Calculated properties

Formula & Symmetry & Functional & Smallest principal plasma frequency [eV] & Maximum plasma frequency over all directions [eV] & Intraband plasma frequency for a-axis polarisation [eV] & Plasma energy along the b direction [eV] & c-axis plasma frequency [eV] & Fermi velocity (RMS average) [10⁵ m/s] \\
\hline
Mo$_8$O$_{15}$N & P1, No. 1 & r2SCAN meta-GGA & 2.01 & 2.78 & 2.01 & 2.44 & 2.61 & 2.98 \\
PtNbO2 & P-6m2 & r2SCAN meta-GGA & 0.27 & 5.14 & 5.14 & 5.14 & 0.27 & 8.77 \\